compound	space group	system	theory	result
TiMoGe	Pnma, #62	uniaxial strain ε = -1% along [010]	r2SCAN meta-GGA	longest center-to-vertex distance in the Ge coordination polyhedron 2.828 Å; mean transverse normal strain 0.313 %
ordered Sn0.25Ge0.75Te	Pmmm, #47	at a pressure of 0.5 GPa	r2SCAN meta-GGA	longest center-to-vertex distance in the Ge coordination polyhedron 3.046 Å; volumetric strain -0.948 %
germanium(II) sulfide	Imma, #74	at a pressure of 1.5 GPa	r2SCAN+D3(BJ)	longest center-to-vertex distance in the Ge coordination polyhedron 2.444 Å; volumetric strain -5.573 %
Cu2CdGeS2Te2	Ama2, #40	-	r2SCAN meta-GGA	longest center-to-vertex distance in the Ge coordination polyhedron 2.596 Å